First-principles data

Calculations on HgZn₅Te₆ (Cm, no. 8) with PBEsol yield a hole effective mass (harmonic mean over directions) of 0.151 m_e.
Calculations on LaYO3 (R-3c) with LDA (remark: doubtful) yield a hole effective mass (harmonic mean over directions) of 0.932 m_e.